Q: What does PBE give for ordered Sn0.25Ge0.75S0.5Se0.5 [Pm]?
A: The harmonic mean of the directional hole effective masses is 0.399 m₀.

Task: estimate the PBEsol result for hafnium platinum nickel silicide (HfPtNi2Si4) [Pm].
Answer: formation enthalpy -0.56 eV per atom